{"compound": "reactant complex of the gas-phase ligand exchange TiHCpCl2 + AlH3 → TiH2CpCl + AlH2Cl", "system": "in the singlet electronic state", "method": "ωB97X-D3(BJ)", "entropy at 298 K and 1 bar relative to the separated reactants [J/(mol K)]": -162.3, "Ti-Al distance (additional bond between the two reactants) [Å]": 2.75, "Ti-Al Mayer bond order (additional bond between the two reactants)": 0.46, "H-Al distance (additional bond between the two reactants) [Å]": 1.69, "H-Al Mayer bond order (additional bond between the two reactants)": 0.48, "total Hirshfeld charge on the first reactant's atoms [e]": 0.03}
{"compound": "product complex of the gas-phase silylation TaH3Cp2 + SiH4 → TaH3(SiH3)Cp + CpH", "system": "in the singlet electronic state", "method": "ωB97X-D3(BJ)", "entropy at 298 K and 1 bar relative to the separated reactants [J/(mol K)]": -150.9, "C-Si distance (additional bond between the two reactants) [Å]": 2.78, "C-Si Mayer bond order (additional bond between the two reactants)": 0.15, "H-Si distance (shorter additional bond between the two reactants) [Å]": 1.69, "H-Si Mayer bond order (shorter additional bond between the two reactants)": 0.45, "H-Si distance (longer additional bond between the two reactants) [Å]": 1.73}
{"compound": "reactant complex of the gas-phase addition MoO2(acac)2 + SiH2Cl2 → MoO(SiH2ClO)(acac)2Cl", "system": "singlet; acac: acetylacetonate", "method": "ωB97X-D3(BJ)", "entropy at 298 K and 1 bar relative to the separated reactants [J/(mol K)]": -162.0, "total Hirshfeld charge on the first reactant's atoms [e]": 0.08}
{"compound": "reactant complex of the gas-phase abstraction W((CH3)3CN)2(N(CH3)2)2 + H → W((CH3)3CN)2(CH3NCH2)(N(CH3)2) + H2", "system": "spin-1/2 state", "method": "ωB97X-D3(BJ)", "entropy at 298 K and 1 bar relative to the separated reactants [J/(mol K)]": -104.0, "W-H distance (additional bond between the two reactants) [Å]": 1.77, "W-H Mayer bond order (additional bond between the two reactants)": 0.90, "total Hirshfeld charge on the first reactant's atoms [e]": 0.11, "net spin population on the first reactant's atoms": 0.94}
{"compound": "reactant complex of the gas-phase protolysis Cu(dmap)2 + H2O2 → Cu(dmap)(OOH) + Hdmap", "system": "doublet; Hdmap: 1-dimethylamino-2-propanol, dmap: 1-dimethylamino-2-propoxide", "method": "ωB97X-D3(BJ)", "entropy at 298 K and 1 bar relative to the separated reactants [J/(mol K)]": -163.8, "total Hirshfeld charge on the first reactant's atoms [e]": 0.09, "net spin population on the first reactant's atoms": 1.00}
{"compound": "pre-reaction complex of the gas-phase ligand exchange TiH2Cl2 + AlH3 → TiH3Cl + AlH2Cl", "system": "in the singlet electronic state", "method": "ωB97X-D3(BJ)", "entropy at 298 K and 1 bar relative to the separated reactants [J/(mol K)]": -143.8, "Ti-Al distance (additional bond between the two reactants) [Å]": 2.73, "Ti-Al Mayer bond order (additional bond between the two reactants)": 0.46, "H-Al distance (additional bond between the two reactants) [Å]": 1.72, "H-Al Mayer bond order (additional bond between the two reactants)": 0.47, "total Hirshfeld charge on the first reactant's atoms [e]": -0.04}
{"compound": "reactant complex of the gas-phase silylation Co(acac)2 + SiHCl3 → Co(SiCl3)(acac) + Hacac", "system": "quartet; Hacac: acetylacetone (enol), acac: acetylacetonate", "method": "ωB97X-D3(BJ)", "entropy at 298 K and 1 bar relative to the separated reactants [J/(mol K)]": -156.3, "total Hirshfeld charge on the first reactant's atoms [e]": 0.00, "net spin population on the first reactant's atoms": 2.99}
{"compound": "the reactant complex of the gas-phase insertion SiCl(CH3)3 + SiHCl → CH3Si(CH3)2SiHCl2", "system": "singlet", "method": "ωB97X-D3(BJ)", "entropy at 298 K and 1 bar relative to the separated reactants [J/(mol K)]": -148.4, "total Hirshfeld charge on the first reactant's atoms [e]": 0.22}
{"compound": "intermediate in the gas-phase ligand-exchange reaction Rh(CH2CHCH2)(CO)2 + GeH4 → RhH(CO)2 + GeH3CH2CHCH2", "system": "2S+1 = 1, sole reacting bonds present: Rh–C (reactant side), Rh–H (product side)", "method": "ωB97X-D3(BJ)", "entropy at 298 K and 1 bar relative to the separated reactants [J/(mol K)]": -144.0, "Rh-Ge distance (additional bond between the two reactants) [Å]": 2.42, "Rh-Ge Mayer bond order (additional bond between the two reactants)": 0.80, "total Hirshfeld charge on the first reactant's atoms [e]": 0.20}
{"compound": "post-reaction complex of the ligand exchange IrCl3 + AlH(CH3)2 → IrHCl2 + Al(CH3)2Cl in the gas phase", "system": "S = 1", "method": "ωB97X-D3(BJ)", "entropy at 298 K and 1 bar relative to the separated reactants [J/(mol K)]": -189.3, "Ir-Al distance (additional bond between the two reactants) [Å]": 2.53, "Ir-Al Mayer bond order (additional bond between the two reactants)": 0.28, "Ir-C distance (additional bond between the two reactants) [Å]": 2.15, "Ir-C Mayer bond order (additional bond between the two reactants)": 0.63, "Cl-Al distance (additional bond between the two reactants) [Å]": 2.19}
{"compound": "reactant complex of the gas-phase ligand exchange Nb((CH3)3CN)(N(CH3)2)3 + Zn(C2H5)2 → Nb((CH3)3CN)(N(CH3)2)2(C2H5) + Zn(N(CH3)2)(C2H5)", "system": "in the singlet electronic state", "method": "ωB97X-D3(BJ)", "entropy at 298 K and 1 bar relative to the separated reactants [J/(mol K)]": -207.2, "total Hirshfeld charge on the first reactant's atoms [e]": 0.23}
{"compound": "intermediate of the gas-phase silylation Pt(CH3)2(cod) + SiHCl3 → Pt(SiCl3)(CH3)(cod) + CH4", "system": "singlet, whose only reacting bonds are the old Pt-C and the new Pt-Si; cod: 1,5-cyclooctadiene", "method": "ωB97X-D3(BJ)", "entropy at 298 K and 1 bar relative to the separated reactants [J/(mol K)]": -190.3, "Pt-H distance (additional bond between the two reactants) [Å]": 1.61, "Pt-H Mayer bond order (additional bond between the two reactants)": 0.72, "total Hirshfeld charge on the first reactant's atoms [e]": 0.23}
{"compound": "an intermediate of the gas-phase ligand exchange YCl3 + Al(C2H5)3 → Y(C2H5)Cl2 + Al(C2H5)2Cl", "system": "singlet, with both the old and the new bonds", "method": "ωB97X-D3(BJ)", "entropy at 298 K and 1 bar relative to the separated reactants [J/(mol K)]": -200.7, "Y-C distance (additional bond between the two reactants) [Å]": 2.78, "Y-C Mayer bond order (additional bond between the two reactants)": 0.18, "total Hirshfeld charge on the first reactant's atoms [e]": -0.14}
{"compound": "gas-phase adduct of RuO(NH2)F3 with NH3 preceding protonolysis to RuO(NH2)2F2 and HF", "system": "in the singlet electronic state", "method": "ωB97X-D3(BJ)", "entropy at 298 K and 1 bar relative to the separated reactants [J/(mol K)]": -147.7, "total Hirshfeld charge on the first reactant's atoms [e]": -0.26}
{"compound": "intermediate in the gas-phase ligand-exchange reaction Rh(CH3)3F3 + Al(CH3)3 → Rh(CH3)4F2 + Al(CH3)2F", "system": "doublet, whose only reacting bonds are the old Al-C and the new Al-F, off the path", "method": "ωB97X-D3(BJ)", "remark": "a species has a lower, rearranged form", "entropy at 298 K and 1 bar relative to the separated reactants [J/(mol K)]": -143.3}
{"compound": "post-reaction complex of the ligand exchange RuCl4 + AlH(CH3)2 → RuHCl3 + Al(CH3)2Cl in the gas phase", "system": "in the singlet electronic state", "method": "ωB97X-D3(BJ)", "remark": "a ground state's spin is unsure; spin-contaminated", "entropy at 298 K and 1 bar relative to the separated reactants [J/(mol K)]": -168.9}
{"compound": "the reactant complex of the gas-phase ligand exchange NbHF4 + BH3 → NbH2F3 + BH2F", "system": "singlet", "method": "ωB97X-D3(BJ)", "entropy at 298 K and 1 bar relative to the separated reactants [J/(mol K)]": -149.7, "Nb-B distance (additional bond between the two reactants) [Å]": 2.43, "Nb-B Mayer bond order (additional bond between the two reactants)": 0.46, "H-B distance (additional bond between the two reactants) [Å]": 1.28, "H-B Mayer bond order (additional bond between the two reactants)": 0.57, "total Hirshfeld charge on the first reactant's atoms [e]": 0.21}
{"compound": "intermediate of the gas-phase protolysis Pt(MeCp)(CH3)3 + HBr → Pt(MeCp)(CH3)2Br + CH4", "system": "spin singlet, having only the reactant's Pt-C and the product's H-C among the reacting bonds", "method": "ωB97X-D3(BJ)", "entropy at 298 K and 1 bar relative to the separated reactants [J/(mol K)]": -142.8, "Pt-H distance (additional bond between the two reactants) [Å]": 1.90, "Pt-H Mayer bond order (additional bond between the two reactants)": 0.20, "total Hirshfeld charge on the first reactant's atoms [e]": 0.61}
{"compound": "intermediate of the gas-phase ligand exchange Ni(EtCp)2 + AlCl3 → Ni(EtCp)Cl + Al(EtCp)Cl2", "system": "2S + 1 = 3, old and new bonds coexisting", "method": "ωB97X-D3(BJ)", "entropy at 298 K and 1 bar relative to the separated reactants [J/(mol K)]": -178.4, "total Hirshfeld charge on the first reactant's atoms [e]": 0.24, "net spin population on the first reactant's atoms": 1.93}
{"compound": "product complex for the gas-phase protonolysis reaction AlCl3 + HBr → AlBrCl2 + HCl", "system": "in the singlet electronic state", "method": "ωB97X-D3(BJ)", "entropy at 298 K and 1 bar relative to the separated reactants [J/(mol K)]": -112.3, "total Hirshfeld charge on the first reactant's atoms [e]": 0.04}
{"compound": "gas-phase adduct of PtF6 with CH3OH preceding protonolysis to Pt(CH3O)F5 and HF", "system": "S = 1", "method": "ωB97X-D3(BJ)", "entropy at 298 K and 1 bar relative to the separated reactants [J/(mol K)]": -126.8, "total Hirshfeld charge on the first reactant's atoms [e]": -0.44, "net spin population on the first reactant's atoms": 1.00}
{"compound": "intermediate of the gas-phase ligand exchange Rh(acac)(cod) + BCl3 → Rh(cod)Cl + BCl2OC(CH3)(CHC(CH3)(O))", "system": "singlet, with both the old and the new bonds; acac: acetylacetonate, cod: 1,5-cyclooctadiene", "method": "ωB97X-D3(BJ)", "entropy at 298 K and 1 bar relative to the separated reactants [J/(mol K)]": -175.4, "total Hirshfeld charge on the first reactant's atoms [e]": 0.34}
{"compound": "an intermediate of the gas-phase ligand exchange PtF6 + BCl3 → PtClF5 + BCl2F", "system": "triplet, whose only reacting bonds are the old Pt-F and the new B-F", "method": "ωB97X-D3(BJ)", "entropy at 298 K and 1 bar relative to the separated reactants [J/(mol K)]": -124.2, "F-B distance (additional bond between the two reactants) [Å]": 1.57, "F-B Mayer bond order (additional bond between the two reactants)": 0.68, "total Hirshfeld charge on the first reactant's atoms [e]": 0.05, "net spin population on the first reactant's atoms": 1.00}
{"compound": "gas-phase adduct of HfCl3F with HF preceding protonolysis to HfCl2F2 and HCl", "system": "in the singlet electronic state", "method": "ωB97X-D3(BJ)", "entropy at 298 K and 1 bar relative to the separated reactants [J/(mol K)]": -122.3, "total Hirshfeld charge on the first reactant's atoms [e]": -0.13}
{"compound": "the reactant complex of the gas-phase abstraction RhH(CO)4 + Br → Rh(CO)4 + HBr", "system": "doublet", "method": "ωB97X-D3(BJ)", "entropy at 298 K and 1 bar relative to the separated reactants [J/(mol K)]": -93.5, "Rh-Br distance (additional bond between the two reactants) [Å]": 2.65, "Rh-Br Mayer bond order (additional bond between the two reactants)": 0.72, "total Hirshfeld charge on the first reactant's atoms [e]": 0.40, "net spin population on the first reactant's atoms": 0.78}
{"compound": "the reactant complex of the gas-phase protolysis WO(CH3O)3Cl + CH3OH → WO(CH3O)4 + HCl", "system": "singlet", "method": "ωB97X-D3(BJ)", "entropy at 298 K and 1 bar relative to the separated reactants [J/(mol K)]": -173.8, "total Hirshfeld charge on the first reactant's atoms [e]": -0.16}
{"compound": "prereaction complex for gas-phase formation of Mo(CH2CHCHCH2)2(SiH2Cl)Cl from Mo(CH2CHCHCH2)2 and SiH2Cl2 by oxidative addition (OA)", "system": "S = 1", "method": "ωB97X-D3(BJ)", "entropy at 298 K and 1 bar relative to the separated reactants [J/(mol K)]": -166.3, "total Hirshfeld charge on the first reactant's atoms [e]": -0.10, "net spin population on the first reactant's atoms": 1.93}
{"compound": "reactant complex of the gas-phase ligand exchange Ti(CH3)2Cp2 + Zn(C2H5)2 → Ti(C2H5)(CH3)Cp2 + Zn(C2H5)(CH3)", "system": "in the singlet electronic state", "method": "ωB97X-D3(BJ)", "entropy at 298 K and 1 bar relative to the separated reactants [J/(mol K)]": -185.6, "total Hirshfeld charge on the first reactant's atoms [e]": 0.03}
{"compound": "reactant complex of the gas-phase abstraction Cu(dmap)2 + OH → Cu(CH3N(CH3)CH2C(CH3)O)(dmap) + H2O", "system": "singlet; dmap: 1-dimethylamino-2-propoxide", "method": "ωB97X-D3(BJ)", "entropy at 298 K and 1 bar relative to the separated reactants [J/(mol K)]": -161.1, "Cu-O distance (additional bond between the two reactants) [Å]": 1.79, "Cu-O Mayer bond order (additional bond between the two reactants)": 1.05, "total Hirshfeld charge on the first reactant's atoms [e]": 0.28}